Computed values

formula, symmetry, system, functional, remark, average volume per atom [Å³/atom]
YPd₆Ga, P4/mmm, -, AM05, -, 15.5
SrMg₃S₄, Cmmm, -, MACE-MPA-0 (machine-learned potential), -, 20.3
SrRh₃Ga₂, P6/mmm, -, SCAN+rVV10, -, 17.3
RhNiCu2, Pmm2, -, HSE06, doubtful, 12.5
Nb₅Mo, Cmmm, -, r²SCAN, -, 17.6
Cu₂AlBS₄, I-4, +0.8% biaxial strain in the (001) plane, GGA-PBEsol, -, 15.9
AlInGaBAs4, Pm, at 3 GPa, GGA-PBEsol, -, 20.7
Cd₅S₄Se, R3m, at 8 GPa, HSE06, -, 23.4